{"formula": "SnRbCsBr₂Cl₄", "sg": "I-4m2, tetragonal", "xc": "rev-vdW-DF2", "remark": "doubtful", "harmonic average of the effective mass of holes over crystal directions [m_e]": 1.534}
{"formula": "AgCo(11-20) surface", "sg": "R-3m, rhombohedral", "case": "film thickness 9.5 Å", "xc": "WC", "density of states within about 0.2 eV of the Fermi energy [states/eV per atom]": 1.165, "spin polarization near EF [%]": -72.18, "highest spin moment of any atom [μ_B]": 1.940}
{"formula": "GaIn₂As₃(100) surface", "sg": "Imm2, orthorhombic", "case": "film thickness 8.4 Å", "xc": "HSE06", "ionisation energy [eV]": 5.30}
{"formula": "CsCl-type RhSc(110) surface", "case": "film thickness 11.3 Å", "xc": "PBEsol", "surface energy σ [J/m²]": 1.79}